DFT results

CaZn₃In [I4mm] by DFT-PBEsol -> heat of formation -0.22 eV/atom